Computed values

| crystal | system | functional | remark | C 1s CLS (ref. C bonded to H and 2 O in HCOOH gas) [eV] |
|---|---|---|---|---|
| amorphous SiO2 with 4.1 OH per nm² | C atom (in a molecule with no bond to the surface; bonded to H and 2 O) of intact adsorbed HCOOH, coverage 0.69 per nm² | PBEsol ΔSCF on r²SCAN+rVV10 geometries | not checked against measurements; one small patch, and a learned potential made the glass; the surface is metastable, as it has a lower form; less sure, as electrons probably drifted into a level that the hole pulls down | -0.25 |